Computed values

DFT-PBE run on tetragonal KAu₄Sn₂ intermetallic [I4/mcm] finished: formation energy = -0.25 eV per atom
DFT-r2SCAN run on cubic rubidium silver iridium fluoride (Rb₂AgIrF₆) [Fm3̄m] finished: volume = 16.7 Å³ per atom
r2SCAN linear response, Monte Carlo run on tetragonal Heusler Pt₂MnGa, transition: Curie finished: Curie temperature by linear response = 389 K
G0W0 with spin-orbit coupling run on monoclinic lithium silver fluoride (LiAgF₄) [P2₁/c] finished: computed band gap = 4.38 eV
DFT-r2SCAN run on cubic perovskite KMnF₃ [Pm3̄m] finished: computed band gap = 3.32 eV
DFT-r2SCAN run on trigonal calcium magnesium cadmium arsenide (CaMgCdAs₂) [P3m1] finished: volume = 23.7 Å³ per atom
r2SCAN+U run on tetragonal magnesium manganese chloride (MgMn₂Cl₆) [P4₂/mnm] finished: net magnetic moment = 0.00 μB per atom
DFT-r2SCAN run on rhombohedral manganese titanium tantalum oxide (Mn₂TiTaO₆) [R3] finished: formation energy = -2.67 eV per atom